First-principles data

compound  theory  stretched N–N distance of the dissociating bond in the transition state [Å]  ν‡ (magnitude of the imaginary frequency, fixed slab) [cm⁻¹]  net Bader charge of the adsorbate at the transition state [e]  zero-point energy correction to the forward activation energy [eV]
the reaction NHN* → NH* + N* on Ir(100)  rev-vdW-DF2  1.95  459  -0.94  -0.07